Compound, Symmetry, System, Theory, e²Qq/h (¹⁴N) [MHz], Voronoi spin population of the atom [electrons]
wurtzite aluminum nitride, "P63mc, No. 186", "Ca–Li defect pair (Ca(Al)–Li(Al)), charge -2, spin 1/2, about Cs symmetry, nucleus: N with 3 Al at 1.82 to 1.83 Å and 1 Li at 1.98 Å, 3.07 Å from the atom with the most spin, mean of 2 alike", r2SCAN on HSE06 geometries, -0.52, 0.034